Relaxed structures from a DFT study of the etch step (*O)3Si(OH) + HF(g) → (*O)2SiF(OH) + *OH (HF breaking the Si-O back bond, with a neighbouring group of the surface as the proton's relay) on α-quartz SiO2(10-10) with 7.6 vicinal silanols per nm²

They can include metastable forms, forms that only their symmetry keeps from distorting, and reference structures, such as a clean host or a free molecule. Many lattices were held, and may come from another functional. Learned potentials proposed many of the starting structures, and made any amorphous part.

A slab (1 F, 21 H, 70 O and 30 Si atoms), relaxed in r2SCAN+rVV10 with the first 50 atoms held:
122
Lattice="11.1211 0 0 0.9374 11.7659 0 0 0 25" pbc="T T F"
O 2.27 1.44 6
O 9.13 3.794 6
O 4.869 6.147 6
O 11.729 8.5 6
O 7.468 10.853 6
H 9.507 0.821 6.15
H 1.326 1.627 6.058
H 5.245 3.174 6.15
H 8.186 3.98 6.058
H 0.985 5.527 6.15
H 3.925 6.333 6.058
H 7.845 7.88 6.15
H 10.785 8.686 6.058
H 3.584 10.234 6.15
H 6.524 11.04 6.058
O 10.154 1.363 6.607
O 5.893 3.716 6.607
O 1.633 6.069 6.607
O 8.493 8.422 6.607
O 4.232 10.776 6.607
Si 2.844 0.477 7.166
Si 9.704 2.83 7.166
Si 5.443 5.183 7.166
Si 1.182 7.536 7.166
Si 8.042 9.889 7.166
O 4.239 1.069 7.729
O 11.099 3.422 7.729
O 6.838 5.776 7.729
O 2.577 8.129 7.729
O 9.437 10.482 7.729
O 1.736 0.404 8.335
O 8.596 2.757 8.335
O 4.335 5.111 8.335
O 11.195 7.464 8.335
O 6.935 9.817 8.335
O 6.589 1.14 8.897
O 2.328 3.493 8.897
O 9.188 5.846 8.897
O 4.928 8.199 8.897
O 11.788 10.553 8.897
Si 5.005 1.33 9.123
Si 0.744 3.684 9.123
Si 7.604 6.037 9.123
Si 3.343 8.39 9.123
Si 10.203 10.743 9.123
Si 8.002 1.723 9.425
Si 3.741 4.076 9.425
Si 10.601 6.429 9.425
Si 6.34 8.782 9.425
Si 2.079 11.135 9.425
O 9.006 0.483 9.651
O 4.748 2.836 9.653
O 0.484 5.189 9.651
O 7.344 7.542 9.654
O 3.081 9.895 9.655
O 4.409 0.274 10.19
O 11.314 2.641 10.231
O 7.056 4.982 10.209
O 2.788 7.342 10.222
O 9.66 9.699 10.226
O 0.931 0.155 10.82
O 7.819 2.506 10.822
O 3.542 4.854 10.819
O 10.422 7.224 10.818
O 6.125 9.565 10.815
Si 0.614 1.626 11.415
Si 7.527 3.993 11.388
Si 3.197 6.321 11.402
Si 10.067 8.686 11.412
Si 5.742 11.031 11.381
O 1.938 2.192 12.149
O 8.884 4.573 12.063
O 4.523 6.884 12.142
O 7.045 11.636 12.118
O 11.368 9.264 12.194
O 10.485 1.508 12.439
O 6.318 3.918 12.444
O 1.937 6.182 12.401
O 8.782 8.548 12.38
O 4.477 10.887 12.37
O 4.338 2.363 13.226
O 9.424 11.663 13.23
O 11.152 4.643 13.445
O 6.872 6.992 13.398
Si 6.915 0.183 13.472
Si 2.757 2.549 13.496
Si 9.567 4.914 13.489
Si 5.282 7.238 13.521
O 2.58 9.406 13.486
Si 9.898 0.586 13.631
Si 5.775 2.98 13.646
Si 0.986 9.619 13.59
Si 1.495 5.307 13.695
Si 8.324 7.67 13.663
Si 4.068 10.028 13.687
O 6.782 1.739 13.875
O 2.525 4.088 13.918
O 9.37 6.46 13.88
O 5.087 8.794 13.873
O 11.866 11.168 13.983
O 8.911 3.955 14.649
O 2.337 1.552 14.701
O 4.729 6.292 14.733
O 7.329 10.993 14.689
O 11.561 8.638 14.777
H 9.349 2.394 14.877
H 7.988 4.099 14.923
H 2.987 0.068 14.993
O 9.747 1.489 14.98
O 5.85 3.834 15.015
H 5.411 4.713 15.02
O 1.66 6.224 15.015
H 3.793 6.362 14.991
H 1.202 7.091 15.031
O 8.474 8.568 14.998
H 10.618 8.669 15.015
H 8.039 9.449 14.997
O 4.322 10.93 15.001
H 6.391 11.044 14.955
H 1.686 1.789 15.405
H 10.862 1.687 15.963
F 0.533 1.899 16.496

A slab (1 F, 21 H, 70 O and 30 Si atoms), relaxed in r2SCAN+rVV10 with the first 50 atoms held:
122
Lattice="11.1211 0 0 0.9374 11.7659 0 0 0 25" pbc="T T F"
O 2.27 1.44 6
O 9.13 3.794 6
O 4.869 6.147 6
O 11.729 8.5 6
O 7.468 10.853 6
H 9.507 0.821 6.15
H 1.326 1.627 6.058
H 5.245 3.174 6.15
H 8.186 3.98 6.058
H 0.985 5.527 6.15
H 3.925 6.333 6.058
H 7.845 7.88 6.15
H 10.785 8.686 6.058
H 3.584 10.234 6.15
H 6.524 11.04 6.058
O 10.154 1.363 6.607
O 5.893 3.716 6.607
O 1.633 6.069 6.607
O 8.493 8.422 6.607
O 4.232 10.776 6.607
Si 2.844 0.477 7.166
Si 9.704 2.83 7.166
Si 5.443 5.183 7.166
Si 1.182 7.536 7.166
Si 8.042 9.889 7.166
O 4.239 1.069 7.729
O 11.099 3.422 7.729
O 6.838 5.776 7.729
O 2.577 8.129 7.729
O 9.437 10.482 7.729
O 1.736 0.404 8.335
O 8.596 2.757 8.335
O 4.335 5.111 8.335
O 11.195 7.464 8.335
O 6.935 9.817 8.335
O 6.589 1.14 8.897
O 2.328 3.493 8.897
O 9.188 5.846 8.897
O 4.928 8.199 8.897
O 11.788 10.553 8.897
Si 5.005 1.33 9.123
Si 0.744 3.684 9.123
Si 7.604 6.037 9.123
Si 3.343 8.39 9.123
Si 10.203 10.743 9.123
Si 8.002 1.723 9.425
Si 3.741 4.076 9.425
Si 10.601 6.429 9.425
Si 6.34 8.782 9.425
Si 2.079 11.135 9.425
O 9.003 0.481 9.647
O 4.757 2.844 9.622
O 0.49 5.192 9.642
O 7.338 7.545 9.666
O 3.086 9.897 9.653
O 11.303 2.627 10.217
O 7.112 4.978 10.236
O 2.822 7.346 10.234
O 9.687 9.694 10.229
O 4.424 0.313 10.257
O 0.988 0.165 10.822
O 7.827 2.508 10.824
O 3.473 4.834 10.807
O 10.396 7.202 10.815
O 6.059 9.6 10.808
Si 0.711 1.657 11.396
Si 7.768 4.03 11.367
Si 3.329 6.333 11.382
Si 10.141 8.684 11.403
Si 5.833 11.065 11.418
O 9.233 4.56 11.819
O 2.109 2.286 11.939
O 4.792 6.729 11.937
O 11.521 9.152 12.099
O 7.153 11.625 12.117
O 8.9 8.632 12.43
O 2.211 6.308 12.535
O 10.744 1.537 12.57
O 4.626 2.921 12.574
O 4.615 11.152 12.637
O 6.886 4.091 12.702
H 3.589 0.312 13.066
Si 3.118 2.747 13.106
O 8.561 0.18 13.165
O 11.377 4.724 13.278
Si 9.789 4.906 13.308
Si 5.378 7.331 13.326
O 5.085 8.895 13.318
O 6.969 7.097 13.394
Si 6.996 0.244 13.491
O 2.644 9.194 13.531
Si 5.902 3.149 13.563
Si 1.045 9.474 13.558
Si 10.039 0.594 13.699
Si 1.68 5.336 13.717
Si 8.449 7.673 13.658
O 9.444 6.411 13.75
O 6.577 1.734 13.936
O 2.647 4.056 13.894
Si 4.033 10.005 13.946
O 11.773 10.987 13.91
O 3.363 1.496 14.126
O 9.213 3.888 14.455
H 2.637 1.052 14.596
O 4.752 6.519 14.604
F 3.082 11.256 14.565
O 11.575 8.474 14.709
O 7.572 10.935 14.659
H 8.347 4.1 14.822
H 5.27 4.797 14.935
H 3.821 6.63 14.859
H 6.643 10.742 14.918
H 9.775 2.308 15.05
O 5.599 3.877 14.964
O 8.683 8.491 15.038
H 10.643 8.563 14.986
H 8.331 9.409 15.033
O 10.019 1.366 15.107
O 1.747 6.148 15.108
H 1.26 7.003 15.111
O 4.98 10.115 15.334
H 4.603 10.691 16.008

A slab (1 F, 21 H, 70 O and 30 Si atoms), relaxed in r2SCAN+rVV10 with the first 50 atoms held:
122
Lattice="11.1211 0 0 0.9374 11.7659 0 0 0 25" pbc="T T F"
O 2.27 1.44 6
O 9.13 3.794 6
O 4.869 6.147 6
O 11.729 8.5 6
O 7.468 10.853 6
H 9.507 0.821 6.15
H 1.326 1.627 6.058
H 5.245 3.174 6.15
H 8.186 3.98 6.058
H 0.985 5.527 6.15
H 3.925 6.333 6.058
H 7.845 7.88 6.15
H 10.785 8.686 6.058
H 3.584 10.234 6.15
H 6.524 11.04 6.058
O 10.154 1.363 6.607
O 5.893 3.716 6.607
O 1.633 6.069 6.607
O 8.493 8.422 6.607
O 4.232 10.776 6.607
Si 2.844 0.477 7.166
Si 9.704 2.83 7.166
Si 5.443 5.183 7.166
Si 1.182 7.536 7.166
Si 8.042 9.889 7.166
O 4.239 1.069 7.729
O 11.099 3.422 7.729
O 6.838 5.776 7.729
O 2.577 8.129 7.729
O 9.437 10.482 7.729
O 1.736 0.404 8.335
O 8.596 2.757 8.335
O 4.335 5.111 8.335
O 11.195 7.464 8.335
O 6.935 9.817 8.335
O 6.589 1.14 8.897
O 2.328 3.493 8.897
O 9.188 5.846 8.897
O 4.928 8.199 8.897
O 11.788 10.553 8.897
Si 5.005 1.33 9.123
Si 0.744 3.684 9.123
Si 7.604 6.037 9.123
Si 3.343 8.39 9.123
Si 10.203 10.743 9.123
Si 8.002 1.723 9.425
Si 3.741 4.076 9.425
Si 10.601 6.429 9.425
Si 6.34 8.782 9.425
Si 2.079 11.135 9.425
O 9.01 0.485 9.64
O 7.342 7.544 9.649
O 3.089 9.9 9.649
O 4.734 2.827 9.667
O 0.477 5.183 9.656
O 4.445 0.26 10.192
O 11.32 2.611 10.229
O 7.042 4.984 10.21
O 2.745 7.343 10.183
O 9.677 9.706 10.236
O 1.107 0.18 10.829
O 7.792 2.502 10.816
O 3.514 4.88 10.807
O 10.382 7.215 10.814
O 6.185 9.568 10.829
Si 7.431 3.968 11.405
Si 3.134 6.346 11.395
Si 10.042 8.674 11.429
Si 5.764 11.01 11.374
Si 0.569 1.609 11.451
H 3.554 11.397 11.704
O 4.425 6.959 12.141
O 4.267 10.845 12.11
O 8.741 4.538 12.164
O 11.341 9.198 12.242
O 10.406 1.259 12.349
O 1.774 2.261 12.294
O 1.833 6.261 12.344
O 6.15 3.83 12.368
O 8.731 8.575 12.363
O 6.831 11.647 12.358
O 8.301 0.087 13.351
O 4.157 2.384 13.388
O 11.043 4.777 13.446
O 6.683 7.264 13.425
Si 5.088 7.525 13.511
F 2.678 11.605 13.502
Si 2.588 2.67 13.636
Si 9.446 4.966 13.556
Si 6.749 0.283 13.685
Si 9.811 0.567 13.702
Si 5.595 3.073 13.692
Si 1.395 5.434 13.672
Si 8.189 7.779 13.67
O 4.866 9.103 13.671
Si 0.783 9.5 13.744
O 2.387 9.263 13.801
Si 3.692 10.294 13.764
O 2.472 4.257 13.85
O 9.133 6.495 13.911
O 6.57 1.839 14.057
O 11.476 10.983 14.169
O 8.909 4.004 14.765
O 4.544 6.632 14.768
O 11.252 8.48 14.835
O 10.013 1.572 14.945
H 9.582 2.454 14.939
O 5.68 4.079 14.948
H 5.24 4.955 14.924
O 7.217 11.077 14.898
O 2.13 1.909 14.995
O 1.564 6.32 15.005
H 3.596 6.661 14.991
O 8.42 8.683 14.992
O 4.443 11.052 15.032
H 1.184 1.748 15.134
H 7.988 4.102 15.054
H 0.992 7.117 15.102
H 10.317 8.612 15.089
H 7.974 9.56 15.051
H 6.244 11.024 15.065
H 3.093 0.141 15.246

A slab (1 F, 21 H, 70 O and 30 Si atoms), relaxed in r2SCAN+rVV10 with the first 50 atoms held:
122
Lattice="11.1211 0 0 0.9374 11.7659 0 0 0 25" pbc="T T F"
O 2.27 1.44 6
O 9.13 3.794 6
O 4.869 6.147 6
O 11.729 8.5 6
O 7.468 10.853 6
H 9.507 0.821 6.15
H 1.326 1.627 6.058
H 5.245 3.174 6.15
H 8.186 3.98 6.058
H 0.985 5.527 6.15
H 3.925 6.333 6.058
H 7.845 7.88 6.15
H 10.785 8.686 6.058
H 3.584 10.234 6.15
H 6.524 11.04 6.058
O 10.154 1.363 6.607
O 5.893 3.716 6.607
O 1.633 6.069 6.607
O 8.493 8.422 6.607
O 4.232 10.776 6.607
Si 2.844 0.477 7.166
Si 9.704 2.83 7.166
Si 5.443 5.183 7.166
Si 1.182 7.536 7.166
Si 8.042 9.889 7.166
O 4.239 1.069 7.729
O 11.099 3.422 7.729
O 6.838 5.776 7.729
O 2.577 8.129 7.729
O 9.437 10.482 7.729
O 1.736 0.404 8.335
O 8.596 2.757 8.335
O 4.335 5.111 8.335
O 11.195 7.464 8.335
O 6.935 9.817 8.335
O 6.589 1.14 8.897
O 2.328 3.493 8.897
O 9.188 5.846 8.897
O 4.928 8.199 8.897
O 11.788 10.553 8.897
Si 5.005 1.33 9.123
Si 0.744 3.684 9.123
Si 7.604 6.037 9.123
Si 3.343 8.39 9.123
Si 10.203 10.743 9.123
Si 8.002 1.723 9.425
Si 3.741 4.076 9.425
Si 10.601 6.429 9.425
Si 6.34 8.782 9.425
Si 2.079 11.135 9.425
O 9.007 0.483 9.652
O 4.742 2.833 9.658
O 0.482 5.188 9.652
O 7.349 7.545 9.654
O 3.08 9.893 9.661
O 4.441 0.262 10.192
O 0.217 2.63 10.23
O 7.001 4.982 10.185
O 2.789 7.346 10.231
O 9.672 9.69 10.22
O 1.008 0.162 10.831
O 7.791 2.512 10.813
O 3.534 4.86 10.817
O 10.417 7.21 10.822
O 6.102 9.555 10.82
Si 0.647 1.635 11.427
Si 7.422 3.982 11.374
Si 3.202 6.324 11.413
Si 10.108 8.686 11.4
Si 5.895 11.059 11.375
O 7.319 11.595 11.927
O 8.735 4.601 12.08
O 4.531 6.894 12.142
O 11.438 9.24 12.144
O 1.951 2.213 12.193
O 10.495 1.477 12.407
O 6.185 3.865 12.399
O 1.967 6.192 12.446
O 8.871 8.596 12.424
H 3.915 11.016 12.445
O 4.859 11.098 12.622
O 11.082 4.61 13.225
O 6.902 7.078 13.237
Si 7.013 0.144 13.381
O 9.537 11.652 13.395
O 4.274 2.412 13.469
Si 9.512 4.879 13.461
Si 5.326 7.148 13.518
Si 2.673 2.551 13.618
Si 8.349 7.672 13.642
Si 0.886 9.557 13.625
Si 10.035 0.596 13.687
Si 5.78 2.938 13.673
Si 1.371 5.288 13.653
O 2.434 9.102 13.721
O 6.785 1.684 13.763
O 9.346 6.43 13.89
O 12.004 11.139 13.907
O 2.386 4.1 14.018
O 4.96 8.596 14.157
H 6.302 10.837 14.442
O 7.267 10.913 14.489
O 4.901 6.032 14.641
O 8.98 3.905 14.653
O 2.193 1.531 14.768
O 11.215 8.705 14.768
H 8.036 3.927 14.915
H 0.575 6.989 14.901
Si 3.555 8.959 14.878
O 10.123 1.487 15.025
H 9.707 2.376 15.001
O 6.112 3.755 15.034
O 1.187 6.224 14.975
O 8.404 8.545 15.006
H 10.272 8.848 14.986
H 7.961 9.424 14.958
H 1.28 1.543 15.083
H 5.681 4.64 15.063
H 4.34 6.409 15.347
F 3.777 10.314 15.64
H 2.405 7.221 15.731
O 3.191 7.779 15.928

A slab (1 F, 21 H, 70 O and 30 Si atoms), relaxed in r2SCAN+rVV10 with the first 50 atoms held:
122
Lattice="11.1211 0 0 0.9374 11.7659 0 0 0 25" pbc="T T F"
O 2.27 1.44 6
O 9.13 3.794 6
O 4.869 6.147 6
O 11.729 8.5 6
O 7.468 10.853 6
H 9.507 0.821 6.15
H 1.326 1.627 6.058
H 5.245 3.174 6.15
H 8.186 3.98 6.058
H 0.985 5.527 6.15
H 3.925 6.333 6.058
H 7.845 7.88 6.15
H 10.785 8.686 6.058
H 3.584 10.234 6.15
H 6.524 11.04 6.058
O 10.154 1.363 6.607
O 5.893 3.716 6.607
O 1.633 6.069 6.607
O 8.493 8.422 6.607
O 4.232 10.776 6.607
Si 2.844 0.477 7.166
Si 9.704 2.83 7.166
Si 5.443 5.183 7.166
Si 1.182 7.536 7.166
Si 8.042 9.889 7.166
O 4.239 1.069 7.729
O 11.099 3.422 7.729
O 6.838 5.776 7.729
O 2.577 8.129 7.729
O 9.437 10.482 7.729
O 1.736 0.404 8.335
O 8.596 2.757 8.335
O 4.335 5.111 8.335
O 11.195 7.464 8.335
O 6.935 9.817 8.335
O 6.589 1.14 8.897
O 2.328 3.493 8.897
O 9.188 5.846 8.897
O 4.928 8.199 8.897
O 11.788 10.553 8.897
Si 5.005 1.33 9.123
Si 0.744 3.684 9.123
Si 7.604 6.037 9.123
Si 3.343 8.39 9.123
Si 10.203 10.743 9.123
Si 8.002 1.723 9.425
Si 3.741 4.076 9.425
Si 10.601 6.429 9.425
Si 6.34 8.782 9.425
Si 2.079 11.135 9.425
O 9.006 0.483 9.651
O 4.745 2.836 9.652
O 0.484 5.189 9.656
O 7.345 7.543 9.651
O 3.083 9.895 9.655
O 4.454 0.28 10.215
O 11.297 2.631 10.207
O 7.068 4.994 10.24
O 2.769 7.334 10.2
O 9.66 9.7 10.226
O 0.935 0.151 10.818
O 7.795 2.502 10.819
O 3.543 4.858 10.818
O 10.397 7.219 10.821
O 6.149 9.566 10.819
Si 0.596 1.624 11.393
Si 7.496 3.974 11.42
Si 3.218 6.337 11.382
Si 10.102 8.698 11.405
Si 5.816 11.04 11.399
O 1.923 2.203 12.111
O 8.86 4.512 12.114
O 4.56 6.932 12.063
O 11.443 9.254 12.127
O 7.144 11.599 12.137
O 10.463 1.499 12.401
O 1.994 6.233 12.423
O 8.86 8.63 12.443
O 4.556 10.923 12.399
O 6.281 3.865 12.475
O 4.311 2.255 13.254
O 11.2 4.643 13.326
O 6.912 6.972 13.254
Si 5.33 7.246 13.443
O 2.661 9.362 13.403
O 9.488 11.687 13.38
Si 6.962 0.164 13.526
Si 2.739 2.527 13.465
Si 9.617 4.901 13.484
Si 1.073 9.616 13.513
Si 8.343 7.639 13.606
Si 9.994 0.61 13.673
Si 5.733 2.935 13.692
Si 1.526 5.298 13.662
Si 4.123 10.017 13.669
O 9.427 6.47 13.814
O 5.17 8.8 13.845
O 6.749 1.702 13.94
O 2.561 4.08 13.863
O 11.98 11.165 13.895
O 4.774 6.297 14.647
O 2.213 1.562 14.68
O 9.045 4.008 14.725
O 11.649 8.646 14.716
O 7.359 10.926 14.708
H 3.854 6.391 14.941
H 2.93 0.014 15.02
O 10.098 1.503 15.011
H 1.295 1.649 14.98
H 9.657 2.379 15.024
H 5.349 4.686 15.029
O 1.629 6.167 15.021
H 1.21 7.052 15.018
O 8.338 8.434 15.035
H 10.73 8.727 15.003
H 7.942 9.341 15.033
O 4.288 10.893 15.018
H 6.431 11.016 14.989
O 5.661 3.761 15.063
H 8.455 4.46 15.348
H 7.973 7.092 16.086
F 7.799 6.193 16.325

A slab (1 F, 21 H, 70 O and 30 Si atoms), relaxed in r2SCAN+rVV10 with the first 50 atoms held:
122
Lattice="11.1211 0 0 0.9374 11.7659 0 0 0 25" pbc="T T F"
O 2.27 1.44 6
O 9.13 3.794 6
O 4.869 6.147 6
O 11.729 8.5 6
O 7.468 10.853 6
H 9.507 0.821 6.15
H 1.326 1.627 6.058
H 5.245 3.174 6.15
H 8.186 3.98 6.058
H 0.985 5.527 6.15
H 3.925 6.333 6.058
H 7.845 7.88 6.15
H 10.785 8.686 6.058
H 3.584 10.234 6.15
H 6.524 11.04 6.058
O 10.154 1.363 6.607
O 5.893 3.716 6.607
O 1.633 6.069 6.607
O 8.493 8.422 6.607
O 4.232 10.776 6.607
Si 2.844 0.477 7.166
Si 9.704 2.83 7.166
Si 5.443 5.183 7.166
Si 1.182 7.536 7.166
Si 8.042 9.889 7.166
O 4.239 1.069 7.729
O 11.099 3.422 7.729
O 6.838 5.776 7.729
O 2.577 8.129 7.729
O 9.437 10.482 7.729
O 1.736 0.404 8.335
O 8.596 2.757 8.335
O 4.335 5.111 8.335
O 11.195 7.464 8.335
O 6.935 9.817 8.335
O 6.589 1.14 8.897
O 2.328 3.493 8.897
O 9.188 5.846 8.897
O 4.928 8.199 8.897
O 11.788 10.553 8.897
Si 5.005 1.33 9.123
Si 0.744 3.684 9.123
Si 7.604 6.037 9.123
Si 3.343 8.39 9.123
Si 10.203 10.743 9.123
Si 8.002 1.723 9.425
Si 3.741 4.076 9.425
Si 10.601 6.429 9.425
Si 6.34 8.782 9.425
Si 2.079 11.135 9.425
O 4.747 2.836 9.65
O 9.005 0.481 9.656
O 0.487 5.191 9.65
O 7.342 7.542 9.657
O 3.083 9.896 9.655
O 4.448 0.284 10.229
O 11.306 2.633 10.213
O 7.075 4.986 10.223
O 2.803 7.345 10.221
O 9.616 9.686 10.198
O 0.939 0.157 10.82
O 7.813 2.501 10.823
O 3.563 4.871 10.816
O 10.379 7.199 10.817
O 6.123 9.565 10.821
Si 0.684 1.652 11.394
Si 7.545 3.989 11.398
Si 3.231 6.341 11.405
Si 10.038 8.672 11.375
Si 5.829 11.043 11.41
O 2.066 2.229 12
O 8.913 4.534 12.075
O 11.383 9.247 12.059
O 7.189 11.607 12.083
O 4.555 6.905 12.157
O 1.963 6.247 12.396
O 8.812 8.543 12.415
O 10.623 1.585 12.498
O 6.343 3.926 12.464
O 4.636 10.941 12.504
O 4.401 2.304 13.228
O 2.63 9.267 13.232
O 9.579 11.719 13.192
Si 7.068 0.201 13.424
Si 2.81 2.559 13.408
O 11.226 4.643 13.385
O 6.894 7.015 13.426
Si 1.051 9.546 13.424
Si 9.635 4.856 13.487
Si 10.079 0.575 13.633
Si 5.303 7.241 13.551
Si 5.818 2.959 13.652
Si 1.56 5.303 13.652
Si 8.369 7.635 13.687
Si 4.027 9.975 13.651
O 2.641 4.121 13.777
O 0.907 11.101 13.812
O 6.856 1.735 13.859
O 9.383 6.397 13.887
O 5.084 8.795 13.948
O 2.173 1.707 14.61
O 11.645 8.593 14.642
O 9.097 3.85 14.661
O 4.763 6.269 14.747
O 7.528 10.988 14.653
H 2.511 0.804 14.758
H 10.723 8.666 14.942
O 5.871 3.779 15.041
H 8.178 3.935 14.962
H 5.452 4.666 15.049
O 1.721 6.167 15.014
H 3.82 6.296 14.986
H 1.275 7.039 15.024
O 8.559 8.522 15.027
H 8.165 9.419 15.01
O 3.872 10.905 14.979
O 10.051 1.283 15.094
H 9.785 2.225 15.119
H 6.73 11.225 15.138
H 3.101 10.852 15.573
H 0.17 0.502 16.056
F 1.692 11.668 16.506

A slab (1 F, 21 H, 70 O and 30 Si atoms), relaxed in r2SCAN+rVV10 with the first 50 atoms held:
122
Lattice="11.1211 0 0 0.9374 11.7659 0 0 0 25" pbc="T T F"
O 2.27 1.44 6
O 9.13 3.794 6
O 4.869 6.147 6
O 11.729 8.5 6
O 7.468 10.853 6
H 9.507 0.821 6.15
H 1.326 1.627 6.058
H 5.245 3.174 6.15
H 8.186 3.98 6.058
H 0.985 5.527 6.15
H 3.925 6.333 6.058
H 7.845 7.88 6.15
H 10.785 8.686 6.058
H 3.584 10.234 6.15
H 6.524 11.04 6.058
O 10.154 1.363 6.607
O 5.893 3.716 6.607
O 1.633 6.069 6.607
O 8.493 8.422 6.607
O 4.232 10.776 6.607
Si 2.844 0.477 7.166
Si 9.704 2.83 7.166
Si 5.443 5.183 7.166
Si 1.182 7.536 7.166
Si 8.042 9.889 7.166
O 4.239 1.069 7.729
O 11.099 3.422 7.729
O 6.838 5.776 7.729
O 2.577 8.129 7.729
O 9.437 10.482 7.729
O 1.736 0.404 8.335
O 8.596 2.757 8.335
O 4.335 5.111 8.335
O 11.195 7.464 8.335
O 6.935 9.817 8.335
O 6.589 1.14 8.897
O 2.328 3.493 8.897
O 9.188 5.846 8.897
O 4.928 8.199 8.897
O 11.788 10.553 8.897
Si 5.005 1.33 9.123
Si 0.744 3.684 9.123
Si 7.604 6.037 9.123
Si 3.343 8.39 9.123
Si 10.203 10.743 9.123
Si 8.002 1.723 9.425
Si 3.741 4.076 9.425
Si 10.601 6.429 9.425
Si 6.34 8.782 9.425
Si 2.079 11.135 9.425
O 9.01 0.485 9.648
O 7.348 7.544 9.649
O 4.74 2.833 9.66
O 0.48 5.185 9.659
O 3.085 9.897 9.66
O 4.467 0.259 10.186
O 11.323 2.62 10.213
O 7.024 4.98 10.195
O 2.769 7.342 10.221
O 9.685 9.698 10.237
O 1.012 0.151 10.837
O 7.79 2.505 10.816
O 3.504 4.849 10.819
O 10.41 7.213 10.822
O 6.116 9.56 10.822
Si 0.607 1.623 11.41
Si 7.442 3.978 11.385
Si 3.221 6.332 11.397
Si 10.164 8.702 11.419
Si 5.806 11.04 11.401
O 4.592 6.886 12.037
H 3.675 11.126 11.977
O 8.769 4.561 12.1
O 11.555 9.239 12.06
O 1.921 2.191 12.17
O 7.132 11.563 12.152
O 10.448 1.473 12.373
O 6.192 3.861 12.397
O 4.538 11.07 12.412
O 2.034 6.215 12.497
O 8.984 8.646 12.514
O 6.999 6.987 13.051
O 11.129 4.613 13.251
O 4.286 2.327 13.406
Si 5.442 7.217 13.363
O 9.486 11.681 13.396
Si 6.96 0.16 13.529
Si 9.55 4.89 13.468
O 2.646 9.322 13.522
Si 1.039 9.571 13.536
Si 2.695 2.498 13.557
Si 8.369 7.665 13.648
Si 10.005 0.576 13.658
Si 5.76 2.953 13.672
Si 1.439 5.258 13.651
O 6.788 1.73 13.85
O 5.201 8.742 13.842
O 12.003 11.148 13.84
O 9.382 6.429 13.903
O 2.424 4.032 13.996
Si 3.906 9.422 14.529
O 4.929 6.234 14.58
O 2.197 1.467 14.722
O 9.042 3.912 14.679
O 11.405 8.744 14.686
O 7.322 11.012 14.748
H 11.695 7.831 14.862
H 6.363 11.024 14.921
H 1.259 1.472 14.975
O 10.174 1.477 14.99
H 9.744 2.358 14.982
O 5.943 3.828 15.019
H 8.112 3.963 14.961
H 5.556 4.731 14.987
O 1.321 6.218 14.971
O 8.095 8.403 15.038
H 7.869 9.354 15.03
H 3.879 11.661 14.981
O 4.327 10.818 15.203
H 4.413 6.682 15.265
F 3.552 8.432 15.746
H 1.122 5.8 15.813

A slab (1 F, 21 H, 70 O and 30 Si atoms), relaxed in r2SCAN+rVV10 with the first 50 atoms held:
122
Lattice="11.1211 0 0 0.9374 11.7659 0 0 0 25" pbc="T T F"
O 2.27 1.44 6
O 9.13 3.794 6
O 4.869 6.147 6
O 11.729 8.5 6
O 7.468 10.853 6
H 9.507 0.821 6.15
H 1.326 1.627 6.058
H 5.245 3.174 6.15
H 8.186 3.98 6.058
H 0.985 5.527 6.15
H 3.925 6.333 6.058
H 7.845 7.88 6.15
H 10.785 8.686 6.058
H 3.584 10.234 6.15
H 6.524 11.04 6.058
O 10.154 1.363 6.607
O 5.893 3.716 6.607
O 1.633 6.069 6.607
O 8.493 8.422 6.607
O 4.232 10.776 6.607
Si 2.844 0.477 7.166
Si 9.704 2.83 7.166
Si 5.443 5.183 7.166
Si 1.182 7.536 7.166
Si 8.042 9.889 7.166
O 4.239 1.069 7.729
O 11.099 3.422 7.729
O 6.838 5.776 7.729
O 2.577 8.129 7.729
O 9.437 10.482 7.729
O 1.736 0.404 8.335
O 8.596 2.757 8.335
O 4.335 5.111 8.335
O 11.195 7.464 8.335
O 6.935 9.817 8.335
O 6.589 1.14 8.897
O 2.328 3.493 8.897
O 9.188 5.846 8.897
O 4.928 8.199 8.897
O 11.788 10.553 8.897
Si 5.005 1.33 9.123
Si 0.744 3.684 9.123
Si 7.604 6.037 9.123
Si 3.343 8.39 9.123
Si 10.203 10.743 9.123
Si 8.002 1.723 9.425
Si 3.741 4.076 9.425
Si 10.601 6.429 9.425
Si 6.34 8.782 9.425
Si 2.079 11.135 9.425
O 0.483 5.189 9.65
O 9.007 0.483 9.651
O 4.744 2.833 9.658
O 7.348 7.544 9.656
O 3.08 9.893 9.667
O 4.418 0.255 10.168
O 0.221 2.63 10.236
O 7.023 4.98 10.193
O 2.803 7.348 10.241
O 9.659 9.689 10.211
O 0.988 0.155 10.833
O 7.803 2.508 10.816
O 3.546 4.858 10.818
O 10.417 7.215 10.819
O 6.089 9.555 10.819
Si 0.666 1.639 11.435
Si 7.485 3.99 11.377
Si 3.226 6.323 11.418
Si 10.1 8.691 11.393
Si 5.826 11.054 11.369
O 8.83 4.596 12.035
O 7.209 11.62 11.97
O 2.01 2.197 12.143
O 4.568 6.878 12.14
O 11.431 9.252 12.128
H 3.804 10.843 12.269
O 6.284 3.9 12.443
O 8.862 8.603 12.417
O 10.555 1.517 12.469
O 2.006 6.188 12.464
O 4.702 11.07 12.543
O 9.547 11.616 13.21
O 11.142 4.603 13.263
O 6.932 7.06 13.27
Si 7.037 0.14 13.359
O 4.35 2.385 13.357
Si 9.568 4.88 13.442
Si 5.352 7.154 13.516
Si 2.75 2.527 13.558
Si 8.385 7.665 13.642
O 2.459 9.151 13.637
Si 0.889 9.566 13.603
Si 9.997 0.591 13.681
Si 5.834 2.929 13.666
Si 1.443 5.263 13.676
O 6.843 1.678 13.78
O 9.403 6.437 13.852
O 11.976 11.139 13.929
O 2.464 4.064 13.99
O 4.995 8.629 14.106
O 7.364 10.904 14.511
O 8.98 3.933 14.627
H 6.401 10.835 14.55
O 2.194 1.597 14.748
O 4.897 6.076 14.665
H 2.387 0.656 14.796
O 11.279 8.67 14.751
Si 3.588 9.046 14.785
H 8.044 3.993 14.897
H 0.668 6.952 14.922
O 9.818 1.393 15.047
H 9.541 2.329 15.005
O 1.297 6.202 15.001
O 8.464 8.525 15.014
H 10.341 8.798 14.998
H 8.05 9.417 14.97
O 6.064 3.734 15.053
H 5.621 4.61 15.077
H 4.388 6.481 15.389
F 3.828 10.468 15.442
H 2.459 7.36 15.749
O 3.21 7.966 15.928
